Computed values

* reaction Ru(PhEt)* → Ru* + PhEt* on Ru(0001), PhEt: ethylbenzene: r2SCAN+rVV10//rev-vdW-DF2 (remark: this method puts whole depositions too far uphill) surface reaction energy ΔE, each adsorbate in its own cell -0.45 eV
* amorphous InGaZnO4, O atom (bonded to 3 In and 1 Zn; 3.62 Å from the defect) at an O vacancy (charge 0; the missing O was bonded to 1 In and 3 Zn; nearest metals In at 1.5 Å, Zn at 2.0 Å, Zn at 2.1 Å, Zn at 2.2 Å and Ga at 3.9 Å): HSE06 on r2SCAN geometries (remark: such values missed their lab check; a learned potential made the glass) ¹⁷O NMR quadrupolar coupling parameter C_Q -2.16 MHz
* amorphous SiO2 with a methylated surface, used as a model of SiOCH, having 2.8 Si-CH3 and 1.4 OH per square nanometer, AsH3 adsorbed, 10 Pa gas pressure, 1.45 nm² cell: transition-state theory on optB88-vdW//r2SCAN+rVV10 (remark: not checked against measurements; one patch of a glass that a learned potential made; the slab may have a lower form) log10(θ) at adsorption-desorption equilibrium for the intact molecule, 250 °C, reactions ignored -6.6
* H2 on the Si(100)-(2×1):H surface, one H on every dimer atom, not dissociated, surface concentration 0.85E14 cm-2: r2SCAN+rVV10 net QTAIM charge of the adsorbate -0.01 e, adsorption-induced vacuum level shift 0.00 eV
* MoI4 on Mo(321): rev-vdW-DF2 (remark: some starts fell apart, so it may be short-lived) shortest bond between an Mo atom of the adsorbate and an Mo atom of the surface 2.46 Å, shortest interfacial I–Mo bond, adsorbate I to surface Mo 2.80 Å, length of the longest Mo-I bond within the adsorbed species 2.92 Å
* amorphous In-Ga-Zn oxide (In:Ga:Zn = 2:3:1), O atom (bonded to 2 In and 1 Ga; 1.62 Å from the defect) at interstitial H (charge -1; as a hydroxyl; nearest metals Ga at 2.5 Å, Ga at 2.6 Å, Ga at 2.6 Å, In at 2.9 Å and In at 2.9 Å): r2SCAN meta-GGA (remark: such values missed their lab check; a learned potential made the glass; it may ionize in a larger cell; metals trap two of the electrons, and in HSE06 such forms are almost never as stable as charge +1) ¹⁷O NMR quadrupolar coupling parameter C_Q 3.71 MHz, EFG asymmetry parameter η 0.34
* [FeF(H2O)5]⁺(aq), octahedral geometry, quintet state: ωB97M-V/SMD//B3LYP-D4 with no outer waters Wiberg bond order of the Fe–F bond 0.30, Wiberg index of the iron–water bond 0.14
* one scandium atom incorporated on the nickel sublattice of NiAl at 4.2 Å below the Al/Ni-terminated (110) face: BEEF-vdW on rescaled rev-vdW-DF2 geometries (remark: the same calculation in rev-vdW-DF2 missed its lab check on pure metals) E_f(Sc_Ni) vs. solid Sc and FM bulk Ni 1.87 eV
* wurtzite-type CoO(0001) surface with a bridging OH coverage of 5.7 nm⁻² (model of the native oxide of Co), reaction O-H* + MoO2Cl2 → O-MoO2Cl* + HCl at a full inhibitor layer of acetic acid (bound by AcOH + OH* → C2H3O2* + H2O; 5.7 per nm²), less one molecule per cell,, 10 Pa gas pressure, 1.40 nm² cell: transition-state theory on rev-vdW-DF2//r2SCAN+rVV10 (remark: not checked against measurements; a higher saddle may lie on the way; this method nearly closes the oxide's gap; with estimated vibrations) log₁₀ of the net reaction rate per surface site (s⁻¹) at 250 °C, side reactions ignored 4.2, log₁₀ of the net reaction rate per surface site (s⁻¹) at 400 °C, side reactions ignored 4.2, log₁₀ of the net reaction rate per surface site (s⁻¹) at 550 °C, side reactions ignored 4.1
* beta-silicon nitride, C-B pair (CSi–BSi), charge 0, C1 symmetry, local vibrational mode: the 5th highest of 5, in a phonon gap: r2SCAN meta-GGA (remark: its lab check passed, but had no case like this; may lie within the host's longitudinal optical band) isotopic shift Δν in the harmonic approximation (¹⁰B relative to ¹¹B at the B atom of the defect) 9.7 cm^-1
* substrate-free HfO2 film 5 cation layers thick, cut parallel to the (-111) plane of the monoclinic P21/c crystal, 4 O adsorbed as peroxide per 44 Å² cell on each surface: r2SCAN+rVV10 (remark: not checked against measurements; rough) triplet energy relative to the singlet 3.3 eV
* silicon carbide (F-43m, cubic), N substituting for C at the (110) antiphase boundary, with an in-plane translation away from the ideal structure, q = +1: PBEsol on r2SCAN geometries (remark: not checked against measurements; the reference site may not be converged) ΔE_seg (site adjacent to the fault plane, nearest position, negative = segregation favored) 0.708 eV, minimum segregation energy among sites near the fault, negative if attractive -0.053 eV
* originally adsorbate-free Ge(100) with buckled dimer rows in p(2×2) order, with 3.1 Br nm⁻² added by adsorption, removal of one surface atom as GeBr2(g), 1.28 nm^2 surface supercell: rev-vdW-DF2//r2SCAN+rVV10 (remark: not checked against measurements; an upper bound) energy cost of removal at the easiest site found, with any ligands abstracted from the surface 2.91 eV
* α-Al2O3(0001) bearing 15.3 bridging OH groups per nm², after uptake of 2.9 HF per nm², 1.37 nm^2 surface supercell: HSE06//r2SCAN+rVV10 (remark: a rebuilt layer, which a real surface needn't reach) surface-modification-induced change in vacuum level relative to the electrostatic potential at the slab center 0.94 eV
* bare Cu(111), reaction aniline → NHPh* + H* (by N-H scission), 0.88 nm² cell, gas at 10 Pa: transition-state theory on r2SCAN+rVV10 (remark: this method missed its lab check on sticking probabilities; assumes that the H is carried off) log₁₀ of the net reaction rate per surface site (s⁻¹) at 150 °C, side reactions ignored 0.3, log₁₀ of the net reaction rate per surface site (s⁻¹) at 250 °C, side reactions ignored 0.4, log₁₀ of the net reaction rate per surface site (s⁻¹) at 350 °C, side reactions ignored 0.3, log₁₀ of the net reaction rate per surface site (s⁻¹) at 450 °C, side reactions ignored 0.3
* oxygen vacancy near the a-Al2O3/a-In3GaZn2O8 interface, site with 3 In and 1 Zn neighbors in amorphous In3GaZn2O8, 5.4 Å away from interface 1: r2SCAN meta-GGA (remark: one site in one model; one charge is only metastable; the glass itself may hold the carrier; a nearby site is lower; a lower state of another sort isn't counted; a charge may be bound only by the small cell; a lower structure may be missing; the same calculation in HSE06 missed its lab check) E(+2/+1) − EV, with EV of amorphous In3GaZn2O8 1.50 eV
* GaEt3 adsorbed on bare monoclinic ZrO2(-111), coverage 0.75 per nm², intact: r2SCAN+rVV10 closest bonding distance of adsorbate C to surface Zr 2.86 Å, closest bonding distance of adsorbate Ga to surface O 1.95 Å, largest Ga-C bond length change upon adsorption 0.091 Å
* polar Pca2₁ phase of Hf0.5Zr0.5O2 with 12.5 cat.% Y and compensating vacancies on 3.12% of O sites, (111) film, +2% biaxial strain, one Hf14Zr14Y4O62 SQS: r2SCAN meta-GGA (remark: not checked against measurements; the polar phase is strongly distorted) direction-averaged optical permittivity 4.70
* SiMe4 adsorbed on bare Ni(111), not dissociated, surface concentration 1.20E14 cm-2: vdW-DF2 (remark: the same calculation in r2SCAN+rVV10 missed its lab check) ΔE_ads (negative means binding) -0.38 eV
* W (110), bare, full inhibitor layer of FC6H4NH2 (bound by FC6H4NH2 → C6H5NF* + ½ H2), surface cell area 1.48 nm², 2.7 molecules nm⁻²: r2SCAN+rVV10 maximum pinhole diameter after loss of the most weakly bound molecule 4.8 Å, covered area fraction (van der Waals spheres) 0.96, widest opening diameter 1.0 Å, mean molecular height above the surface, measured to the topmost atom 3.5 Å
* CCN on Ir(111): rev-vdW-DF2 shortest interfacial C–Ir bond, adsorbate C to surface Ir 2.03 Å, intra-adsorbate C–C bond length 1.40 Å, r(C–N) within the adsorbate 1.17 Å
* amorphous In-Ga-Zn oxide (In:Ga:Zn = 2:1:1), Zn atom (neighbours O at 1.92, 1.93 and 1.96 Å; H at 1.64 Å; nearest metal Ga at 2.99 Å; 1.64 Å from the defect) at interstitial H (charge -1; as H on metal; nearest metals Zn at 1.6 Å, In at 1.8 Å, In at 3.2 Å, In at 3.4 Å and Ga at 3.5 Å): LAK on r2SCAN geometries (remark: such values missed their lab check; a learned potential made the glass; usually not the lowest form at this charge; includes a lasting rearrangement of the glass) zinc-67 quadrupolar coupling C_Q 11.3 MHz, EFG asymmetry parameter η 0.77
* sinoite (disilicon dinitride oxide), H-Al pair (H_i–Al_Si), charge +1, spin 1/2, about C1 symmetry, nucleus: O with 2 Si at 1.61 to 1.65 Å, 2.68 Å from the atom with the most spin: HSE06 hybrid DFT isotropic hyperfine parameter a for ¹⁷O -0.23 MHz, ¹⁷O dipolar hyperfine coupling T (A∥ = a_iso + 2T) -4.64 MHz, e²qQ/h for ¹⁷O -5.17 MHz, EFG asymmetry parameter η 0.05, Voronoi spin population of the atom 0.023 electrons, p contribution to the site's PAW-sphere spin magnetisation 0.022 electrons
* uncharged aqueous species [ZnCl2(H2O)2], T-4 geometry, singlet spin state: ωB97M-V/SMD//B3LYP-D4 with no outer waters Wiberg bond order of the Zn–Cl bond 0.28, Wiberg index of the zinc–water bond 0.11
* amorphous 5:1:3 indium-gallium-zinc oxide, O atom (neighbours Zn at 2.08 Å (which has 4 O), In at 2.14 Å (5 O), In at 2.15 Å (5 O), In at 2.28 Å (6 O); 2.69 Å from the defect) at an O vacancy (charge 0; the missing O was bonded to 2 In and 2 Zn; nearest metals In at 1.4 Å, Zn at 1.8 Å, Zn at 2.6 Å, In at 2.6 Å and Zn at 3.1 Å), broadening = 1 eV, energy calibrated to expt. ZnO peak: r2SCAN with half a core hole (remark: such values missed their lab check; a learned potential made the glass) oxygen K-edge XAS onset (0.25 Mb cross-section threshold) 531.32 eV, centroid energy of the O K-edge absorption spectrum between 528 and 548 eV 538.21 eV, E_peak (O K-edge XAS, peak 1 of 4) 533.3 eV, O K-edge absorption peak energy (2nd of 4 peaks) 535.6 eV, oxygen K-edge NEXAFS peak position (3rd peak out of 4) 540.5 eV, O K-edge NEXAFS peak position (4th of 4) 545.9 eV